Task: estimate the PBEsol result for tetragonal Pd2Sc2Sn(100) surface in P4/mbm (11.2 Å thick).
Answer: average DOS within approximately ±0.2 eV of the Fermi level 0.562 states/eV per atom

Task: estimate the PBEsol result for monoclinic IrTi4Zr(010) surface in C2/m (9.0 Å thick).
Answer: average DOS within approximately ±0.2 eV of the Fermi level 1.401 states/eV per atom

Task: estimate the mBEEF result for orthorhombic Ge2YZn2(001) surface in Cmcm (6.0 Å thick).
Answer: average DOS within approximately ±0.2 eV of the Fermi level 0.555 states/eV per atom

Q: What does vdW-DF2 give for the (11-20) surface of MgSc2Pd4Sn in R-3m (9.1 Å film)?
A: The average DOS within approximately ±0.2 eV of the Fermi level is 0.547 states/eV per atom.

Q: What does HSE06 give for tetragonal AlPb2Zr5(101) surface in I4/mcm (4.9 Å thick)?
A: The average DOS within approximately ±0.2 eV of the Fermi level is 0.719 states/eV per atom.

Task: estimate the r2SCAN+D3(BJ) result for tetragonal AlNaSi in P4/nmm.
Answer: average DOS within approximately ±0.2 eV of the Fermi level 0.105 states/eV per atom

Q: What does LDA give for BaRuP in P4/nmm?
A: The average DOS within approximately ±0.2 eV of the Fermi level is 0.632 states/eV per atom.

Q: What does HSE06 give for the (111) surface of Co3Ni in Pm-3m (6.0 Å film) (remark: doubtful: the cells may be in different spin or electronic states, so their differences needn't come from the stated change)?
A: The average DOS within approximately ±0.2 eV of the Fermi level is 0.209 states/eV per atom, the spin polarization near the Fermi level is -38.40 % and the maximum site-projected spin moment is 2.070 Bohr magnetons.

Q: What does HSE06 give for tetragonal BiInSn(100) surface in I4mm (3.6 Å thick)?
A: The average DOS within approximately ±0.2 eV of the Fermi level is 0.464 states/eV per atom.

Q: What does optPBE-vdW give for trigonal AgAl3Cu in P-3m1?
A: The average DOS within approximately ±0.2 eV of the Fermi level is 0.282 states/eV per atom.

Q: What does PBEsol give for tetragonal As2MnNiSr(100) surface in I-4m2 (6.0 Å thick)?
A: The average DOS within approximately ±0.2 eV of the Fermi level is 0.609 states/eV per atom, the spin polarization near the Fermi level is -15.90 % and the maximum site-projected spin moment is 2.987 Bohr magnetons.

Q: What does HSE06 give for tetragonal CaCo2NSi2(100) surface in I4/mmm (7.4 Å thick)?
A: The average DOS within approximately ±0.2 eV of the Fermi level is 0.299 states/eV per atom.

Q: What does r2SCAN+SOC give for cubic AlTi2W in Fm-3m?
A: The average DOS within approximately ±0.2 eV of the Fermi level is 0.580 states/eV per atom and the mean Fermi velocity ⟨vF⟩ is 3.282 10⁵ m/s.

Q: What does LDA give for tetragonal FeNbRu2(110) surface in P4/mmm (11.0 Å thick)?
A: The average DOS within approximately ±0.2 eV of the Fermi level is 1.086 states/eV per atom, the spin polarization near the Fermi level is -12.44 % and the maximum site-projected spin moment is 2.860 Bohr magnetons.

Q: What does r2SCAN+SOC give for orthorhombic Ag4Al3 in Immm?
A: The average DOS within approximately ±0.2 eV of the Fermi level is 0.262 states/eV per atom.

Task: estimate the SG4 result for a slab cut parallel to the (001) plane of As2Ca2Pt (ca. 10 Å thick, in the ordered crystal's own setting).
Answer: average DOS within approximately ±0.2 eV of the Fermi level 0.577 states/eV per atom

Q: What does vdW-DF3-opt2 give for hexagonal C2NbSc in P63/mmc?
A: The average DOS within approximately ±0.2 eV of the Fermi level is 0.178 states/eV per atom.

Task: estimate the HSE06 result for the (11-20) surface of MgLaPd2 in R-3m (9.0 Å film).
Answer: average DOS within approximately ±0.2 eV of the Fermi level 0.486 states/eV per atom

Task: estimate the PBEsol result for hexagonal GeMg4Rh2Sn(11-20) surface in P-6m2 (8.8 Å thick).
Answer: average DOS within approximately ±0.2 eV of the Fermi level 0.461 states/eV per atom

Q: What does r²SCAN give for a slab cut parallel to the (10-10) plane of Co5Fe6Ni (parent-cubic {211} orientation, thickness of about 10 Å, with replacement of the outermost iron by platinum)?
A: The average DOS within approximately ±0.2 eV of the Fermi level is 0.563 states/eV per atom, the spin polarization near the Fermi level is -54.11 % and the maximum site-projected spin moment is 3.172 Bohr magnetons.

Task: estimate the HSEsol result for tetragonal MnTi2Zr(110) surface in P4/mmm (8.5 Å thick).
Answer: average DOS within approximately ±0.2 eV of the Fermi level 0.734 states/eV per atom

Task: estimate the PBEsol result for a (10-10) film of Mg3Ir2PdIn3 (about 13 Å thick (on the ordered crystal's own axes), with Hg for the outermost In).
Answer: average DOS within approximately ±0.2 eV of the Fermi level 0.465 states/eV per atom

Q: What does r²SCAN give for a slab cut parallel to the (001) plane of SnTa (with a thickness of about 11 Å)?
A: The average DOS within approximately ±0.2 eV of the Fermi level is 0.432 states/eV per atom.

Task: estimate the r²SCAN result for the (101) surface of B11 TiAg in P4/nmm (13.5 Å film) (remark: doubtful).
Answer: average DOS within approximately ±0.2 eV of the Fermi level 0.691 states/eV per atom